{"formula": "monoclinic PbTi3O7(001)/zircon-type HfSiO4(100) interface", "xc": "r²SCAN+rVV10 with HSE06 band edges", "valence band offset ΔEv (positive if lower in the substrate) [eV]": 1.39, "conduction band offset ΔEc (positive if lower in the substrate) [eV]": -2.61}
{"formula": "cubic HfN(100) on top of zinc-blende BeTe(110)", "xc": "r²SCAN+rVV10", "minimum distance across the interface d_min [angstrom]": 2.74, "interfacial dipole [eV]": -1.77}
{"formula": "tetragonal NbAs(103) on top of tetragonal TeO2(110), coincidence cell 3", "xc": "r²SCAN+rVV10", "remark": "this method failed a lab check: work of separation", "work of separation [J m-2]": 0.946}
{"formula": "AlPt on amorphous HfO2", "xc": "r²SCAN", "remark": "a learned potential made the glass; this method failed a lab check: effective work function on HfO₂", "gate electrode EWF [eV]": 4.12}
{"formula": "hexagonal In2SrP2", "sg": "P63/mmc, No. 194", "xc": "an estimate of the branch point (r²SCAN+rVV10)", "charge neutrality level above the VBM [eV]": -0.29}
{"formula": "cubic Cs2PbCl6(111) on top of cubic ZnS(111)A, coincidence cell 2", "xc": "r²SCAN+rVV10", "minimum distance across the interface d_min [angstrom]": 2.11}
{"formula": "In0.75Ga0.25As0.625P0.375/In0.9375Al0.0625As0.0625P0.9375 interface, pseudomorphic on InP(001)", "xc": "HSE06 + SOC", "conduction band offset ΔEc (positive if lower in the first layer) [eV]": 0.304, "valence band offset ΔEv (positive if lower in the second layer) [eV]": 0.295, "calculated bandgap of the first layer [eV]": 0.820, "calculated bandgap of the second layer [eV]": 1.42}
{"formula": "trigonal Ga2Ca2Se2S3", "sg": "P-3m1, No. 164", "case": "(0001) surface", "xc": "r²SCAN", "ionization potential (IP) [eV]": 5.9}
{"formula": "fcc Ag(100) on top of cation-ordered rock-salt Li3NbO4(100)", "xc": "r²SCAN+rVV10", "remark": "this method failed a lab check: work of separation", "work of separation [J m-2]": 0.737}
{"formula": "hexagonal BN(0001)/cubic BAs(110) interface, coincidence cell 3", "xc": "r²SCAN+rVV10 with HSE06 band edges", "valence band offset ΔEv (positive if lower in the substrate) [eV]": -1.38, "conduction band offset ΔEc (positive if lower in the substrate) [eV]": 2.38}
{"formula": "cubic SrMg(111) deposited on monoclinic InGa3N4(010) [wurtzite (11-20)]", "xc": "r²SCAN+rVV10 with HSE06 band edges", "remark": "this method failed a lab check: a barrier's change between two metals on one substrate", "n-type Schottky barrier height [eV]": 0.337, "p-type Schottky barrier height [eV]": 1.85}
{"formula": "WSTe/ZrS2 bilayer", "xc": "r²SCAN+rVV10 with HSE06 band edges", "remark": "unreliable, as it has next to no gap; this method failed a lab check: barrier for holes", "valence band offset ΔEv (positive if lower in the top layer) [eV]": -1.78}
{"formula": "Co3Ni", "sg": "P63/mmc", "xc": "r²SCAN, for its lowest face", "surface energy [J m-2]": 2.35, "workfunction ϕ [eV]": 4.93}
{"formula": "LiNbO3(11−20) (lithium niobate structure)/Re(0001) interface", "xc": "r²SCAN+rVV10", "remark": "this method failed a lab check: a work of adhesion's change between two substrates", "work of separation [J m-2]": 1.65, "work of adhesion Wad (at most 2γ_metal) [J m-2]": 1.65, "contact angle θ [°]": 119}
{"formula": "Ta3Ti on top of amorphous HfO2", "xc": "r²SCAN with HSE06 band edges", "remark": "a learned potential made the glass; doubtful", "p-type Schottky barrier height [eV]": 4.17}
{"formula": "1L HfSe2/Os(10-10) interface", "xc": "r²SCAN+rVV10", "unrelaxed W_sep [J m-2]": 1.31, "out-of-plane spacing between the 2D layer and the electrode [angstrom]": 2.27, "WF of the contact [eV]": 5.12, "vacuum-level shift ΔE_vac upon sheet adsorption [eV]": -0.216}
{"formula": "rhombohedral Bi(0001) on top of trigonal SrMg2As2(0001), coincidence cell 2", "xc": "r²SCAN+rVV10", "minimum distance across the interface d_min [angstrom]": 3.08, "interfacial dipole [eV]": 0.377}
{"formula": "GaN/In0.0625Al0.8125Ga0.125N interface, pseudomorphic on GaN(10−10)", "xc": "HSE06 + SOC", "conduction band offset ΔEc (positive if lower in the first layer) [eV]": 0.630, "calculated bandgap of the first layer [eV]": 3.22, "calculated bandgap of the second layer [eV]": 4.32}
{"formula": "tetragonal TiAl(101) on top of hexagonal Sm(0001)", "xc": "r²SCAN+rVV10", "work of separation [J m-2]": 2.76, "minimum distance across the interface d_min [angstrom]": 2.92, "contact potential difference Φ(film) − Φ(substrate) [eV]": 1.06}
{"formula": "413 MAX phase AlTi4N3(0001) on top of B2 YAg(111)", "xc": "r²SCAN+rVV10", "work of separation [J m-2]": 3.11, "minimum distance across the interface d_min [angstrom]": 2.78, "contact potential difference Φ(film) − Φ(substrate) [eV]": 1.50}
{"formula": "Im-3m Li(100) on P4/mbm Nb3Si2(100)", "xc": "r²SCAN+rVV10", "work of separation [J m-2]": 2.17, "minimum distance across the interface d_min [angstrom]": 2.48, "contact potential difference Φ(film) − Φ(substrate) [eV]": -1.34}
{"formula": "C49 ZrSi2(010) deposited on tetragonal BaHI(001)", "xc": "r²SCAN+rVV10 with HSE06 band edges", "remark": "this method failed a lab check: a barrier's change between two metals on one substrate", "n-type Schottky barrier height [eV]": 0.752, "p-type Schottky barrier height [eV]": 2.74}
{"formula": "Im-3m Mo(110) on P42/nmc Zn3P2(001)", "xc": "r²SCAN+rVV10 with HSE06 band edges", "remark": "this method failed a lab check: a barrier's change between two metals on one substrate", "n-type Schottky barrier height [eV]": 1.10, "p-type Schottky barrier height [eV]": 0.0712}
{"formula": "I4/mmm Rb2HgO2(001) on P42/mnm SnO2(110), fit 2", "xc": "r²SCAN+rVV10", "work of separation [J m-2]": 0.450, "minimum distance across the interface d_min [angstrom]": 2.82, "interfacial dipole [eV]": -2.80}